First-principles data

[r2SCAN+SOC] GeLa₃S₂ (11-20) [P-3m1, No. 164], 8.5 Å thick film (remark: doubtful: it includes the strain energy of another functional's geometry): surface energy = 1.10 J/m2
[DFT (PBEsol)] Hf2TiMoN2 [Amm2], (010) surface, 3.7 Å film: surface energy = 2.75 J/m2
[DFT (r2SCAN)] Se [Cmcm], (100) surface, 12.4 Å film (remark: doubtful: it includes the strain energy of another functional's geometry): surface energy = 0.12 J/m2; vs measured: Se (P3121): mean surface energy 0.291 J/m² (sessile drop)
[DFT (r2SCAN)] BaAg2SiSe2Te2 [C2], (100) surface, 3.7 Å film: surface energy = 0.25 J/m2
[MS-B86bl] ordered InAs₀.₅Sb₀.₅ (110) [I-42d, No. 122], 13.4 Å thick film (remark: doubtful: it includes the strain energy of another functional's geometry): surface energy = 0.39 J/m2
[MACE-MPA-0 (machine-learned potential)] Fe₃Ga₂ (10-11) [R-3m, No. 166], 8.3 Å thick film: surface energy = 1.43 J/m2
[PET-OMAD-S (machine-learned potential)] Hf₂In₃Mg (100) [Cmmm, No. 65], 4.2 Å thick film: surface energy = 1.41 J/m2
[vdW-DF3-opt1] InGa4As5 [I-4m2], (100) surface, 8.1 Å film (remark: doubtful: it includes the strain energy of another functional's geometry): surface energy = 0.73 J/m2
[PET-OMat-S (machine-learned potential)] Au₂Si₂Tb (100) [I4/mmm, No. 139], 4.2 Å thick film: surface energy = 1.04 J/m2
[DFT (LDA)] bcc V (111), 16.2 Å thick film (remark: doubtful: it includes the strain energy of another functional's geometry): surface energy = 2.92 J/m2; vs measured: V (bcc, Im-3m): mean surface energy 2.5 J/m²
[SevenNet-l3i5 (machine-learned potential)] ordered K₀.₅Na₀.₅TlO (010) [Cm, No. 8], 3.5 Å thick film: surface energy = 0.24 J/m2
[vdW-DF3-opt2] Sc3BiTe2 [Immm], (001) surface, 12.4 Å film: surface energy = 0.86 J/m2